Task: estimate the PBEsol result for VCu₃SeS₃ (R3m, rhombohedral).
Answer: orientationally averaged effective hole mass (harmonic average) 0.632 m_0 and energy of mixing ΔE_mix (reference states: Cu₃VSe₄ and Cu₃VS₄, both in space group P4̄3m) -2.308 meV atom⁻¹

Q: What does optB88-vdW give for ordered Zr₀.₅Ti₀.₅O₂ (Pmn2₁, orthorhombic)?
A: The orientationally averaged effective hole mass (harmonic average) is 2.043 m_0.

Q: What does PBEsol give for ordered ScGa₀.₅Al₀.₅O₃ (R3, rhombohedral) (remark: doubtful)?
A: The orientationally averaged effective hole mass (harmonic average) is 1.146 m_0.

Task: estimate the r2SCAN result for ordered Sn₀.₂₅Ge₀.₂₅Si₀.₅O₂ (P1, triclinic) (remark: doubtful).
Answer: orientationally averaged effective hole mass (harmonic average) 1.984 m_0

Q: What does PBE+D3(BJ) give for a sheet of WMoS3Se (Cm) (1 layer)?
A: The orientationally averaged effective hole mass (harmonic average) is 0.524 m_0.

Q: What does r²SCAN+D3(BJ) give for 2H-tin disulfide (P3̄m1, trigonal)?
A: The orientationally averaged effective hole mass (harmonic average) is 0.731 m_0.

Q: What does PBEsol give for ordered Mg₀.₅Cd₀.₅Te₀.₂₅Se₀.₇₅ (C2, monoclinic)?
A: The orientationally averaged effective hole mass (harmonic average) is 0.315 m_0 and the energy of mixing ΔE_mix (reference states: MgCdTe₂ and MgCdSe₂, both in space group I4̄2d) is 7.804 meV atom⁻¹.

Q: What does PBEsol give for AlGa₃Sc₂N₆ (Cm, monoclinic)?
A: The orientationally averaged effective hole mass (harmonic average) is 0.748 m_0.

Q: What does PBEsol give for ordered Mg₀.₅Cd₀.₅F₂ (P4/mmm, tetragonal)?
A: The orientationally averaged effective hole mass (harmonic average) is 2.035 m_0.

Task: estimate the PBE result for NaLiO8Cl2 (Amm2) (remark: doubtful).
Answer: orientationally averaged effective hole mass (harmonic average) 4.552 m_0

Q: What does SCAN give for ordered Hf₀.₅Zr₀.₂₅Ti₀.₂₅O₂ (I4̄, tetragonal)?
A: The orientationally averaged effective hole mass (harmonic average) is 1.625 m_0.

Task: estimate the PBE result for ordered Mo₀.₂₅W₀.₇₅O₃ (Im3̄m, cubic) (remark: doubtful).
Answer: orientationally averaged effective hole mass (harmonic average) 1.917 m_0

Q: What does r²SCAN+D3(BJ) give for MoW₂S₄Se₂ (Cm, monoclinic)?
A: The orientationally averaged effective hole mass (harmonic average) is 0.739 m_0.

Task: estimate the PBE result for MgPbSeTe (R3m).
Answer: orientationally averaged effective hole mass (harmonic average) 0.276 m_0, VRH shear modulus G 23.30 GPa, Hill Young's modulus EH 59.71 GPa, second-order elastic constant C11 75.05 GPa and second-order elastic constant C12 30.09 GPa

Task: estimate the PBE result for a nanosheet of Sn₂GeSb₆Se₆Te₆ (remark: doubtful).
Answer: orientationally averaged effective hole mass (harmonic average) 0.506 m_0

Task: estimate the GFN1-xTB (tight binding) result for HfGeSi4N8 (Pm).
Answer: orientationally averaged effective hole mass (harmonic average) 2.960 m_0, VRH shear modulus G 32.17 GPa, Hill Young's modulus EH 90.27 GPa, maximum zone-centre vibrational frequency of the computational cell 991.7 cm-1, Poisson's ratio νH in the Hill approximation 0.403 and polycrystalline longitudinal elastic wave velocity vl 6.573 km s⁻¹